Q: What does DFT-r2SCAN give for CoBi2O4 (P42/mbc)?
A: The calculated E<sub>CBM</sub> − E<sub>VBM</sub> over the mesh k-points only (may exceed the true E<sub>g</sub>, taken as 0 if below 0.1 eV) is 0.91 eV.

Q: What does PBE+U give for ErGdIr<sub>2</sub>Ge<sub>4</sub> (Immm) (remark: 4f levels left out)?
A: The calculated E<sub>CBM</sub> − E<sub>VBM</sub> over the mesh k-points only (may exceed the true E<sub>g</sub>, taken as 0 if below 0.1 eV) is 0.00 eV.

Q: What does PBE+U give for spinel MgCo<sub>2</sub>O<sub>4</sub>?
A: The calculated E<sub>CBM</sub> − E<sub>VBM</sub> over the mesh k-points only (may exceed the true E<sub>g</sub>, taken as 0 if below 0.1 eV) is 2.30 eV.

Task: estimate the DFT-r2SCAN result for Rb<sub>2</sub>K<sub>4</sub>Ni<sub>2</sub>O<sub>5</sub> (P4<sub>2</sub>/mnm).
Answer: calculated E<sub>CBM</sub> − E<sub>VBM</sub> over the mesh k-points only (may exceed the true E<sub>g</sub>, taken as 0 if below 0.1 eV) 1.06 eV

Task: estimate the PBE+U result for Tl<sub>2</sub>CoGe<sub>2</sub>O<sub>6</sub> (C222<sub>1</sub>).
Answer: calculated E<sub>CBM</sub> − E<sub>VBM</sub> over the mesh k-points only (may exceed the true E<sub>g</sub>, taken as 0 if below 0.1 eV) 2.40 eV

Task: estimate the PBE+U result for Li<sub>3</sub>Mn<sub>5</sub>Ag<sub>4</sub>O<sub>12</sub> (C2/m).
Answer: calculated E<sub>CBM</sub> − E<sub>VBM</sub> over the mesh k-points only (may exceed the true E<sub>g</sub>, taken as 0 if below 0.1 eV) 0.81 eV

Q: What does DFT-r2SCAN give for BaCu<sub>3</sub>Cr<sub>4</sub>O<sub>12</sub> (R-3)?
A: The calculated E<sub>CBM</sub> − E<sub>VBM</sub> over the mesh k-points only (may exceed the true E<sub>g</sub>, taken as 0 if below 0.1 eV) is 0.00 eV.

Task: estimate the DFT-r2SCAN result for Cs4K2Mn2O7 (P21/c).
Answer: calculated E<sub>CBM</sub> − E<sub>VBM</sub> over the mesh k-points only (may exceed the true E<sub>g</sub>, taken as 0 if below 0.1 eV) 0.14 eV

Task: estimate the DFT-r2SCAN result for Sr<sub>3</sub>Ti<sub>4</sub>Mn<sub>2</sub>O<sub>15</sub> (C2/m).
Answer: calculated E<sub>CBM</sub> − E<sub>VBM</sub> over the mesh k-points only (may exceed the true E<sub>g</sub>, taken as 0 if below 0.1 eV) 0.00 eV

Task: estimate the PBE+U result for Eu<sub>3</sub>Pt<sub>7</sub>C<sub>2</sub> (R-3m).
Answer: calculated E<sub>CBM</sub> − E<sub>VBM</sub> over the mesh k-points only (may exceed the true E<sub>g</sub>, taken as 0 if below 0.1 eV) 0.00 eV

Q: What does DFT-r2SCAN give for LiCrMn<sub>3</sub>O<sub>8</sub> (R3m)?
A: The calculated E<sub>CBM</sub> − E<sub>VBM</sub> over the mesh k-points only (may exceed the true E<sub>g</sub>, taken as 0 if below 0.1 eV) is 1.00 eV.

Q: What does DFT-r2SCAN give for MgCoZn<sub>8</sub>O<sub>10</sub> (P3m1)?
A: The calculated E<sub>CBM</sub> − E<sub>VBM</sub> over the mesh k-points only (may exceed the true E<sub>g</sub>, taken as 0 if below 0.1 eV) is 0.12 eV.